Simulation summary

| crystal | symmetry | functional | calculated minimum direct band gap [eV] | harmonic mean of the directional hole effective masses [m₀] |
|---|---|---|---|---|
| SnSi4O9 | C2 | DFT-HSE06 | 4.567 | 2.741 |